## NH2/NH-terminated amorphous Si3N4 (4.3 NH2/nm², 4.3 NH/nm²), MoCl5 adsorbed on a full inhibitor layer of acetylacetone (enol) (bound by Hacac + NH2* → C5H7O2* + NH3; 3.4 per nm²), 1.16 nm² of surface per supercell
r2SCAN+rVV10 results
remark: not checked against measurements; one patch of a glass that a learned potential made; the slab has a lower form
E_ads of the molecule (negative = bound): -1.50 eV

## a-SiO2 (4.1 OH/nm²), (2,4-dimethylpentadienyl)(ethylcyclopentadienyl)ruthenium adsorbed on a full inhibitor layer of butylphosphonic acid (bound by BuPO3H2 + OH* → PC4H10O3* + H2O; 3.4 per nm²), 1.45 nm² of surface per supercell
HSE06-D3(BJ)//r2SCAN+rVV10 results
remark: not checked against measurements; one patch of a glass that a learned potential made; the slab has a lower form
E_ads of the molecule (negative = bound): -0.86 eV

## pristine W(110), RuO4 adsorbed, 1.13 nm² of surface per supercell
RPBE//r2SCAN+rVV10 results
remark: not checked against measurements; a lower, reacted state exists
E_ads of the molecule (negative = bound): -7.11 eV

## pristine Ru(0001), HfCl4 adsorbed on a full inhibitor layer of hexafluoroacetylacetone (enol) (bound by Hhfac → C5HO2F6* + ½ H2; 2.5 per nm²), less one molecule per cell,, 1.57 nm² of surface per supercell
r2SCAN+rVV10 results
remark: not checked against measurements
E_ads of the molecule (negative = bound): -2.97 eV

## clean (100) surface of TiN, MoF6 adsorbed on a full inhibitor layer of aniline (bound by aniline → C6H6N* + ½ H2; 4.5 per nm²), less one molecule per cell,, 1.78 nm² of surface per supercell
r2SCAN+rVV10 results
remark: not checked against measurements; it binds more strongly between the inhibitors; the adsorbed precursor is ionized, so this holds only at about one per cell
E_ads of the molecule (negative = bound): -1.53 eV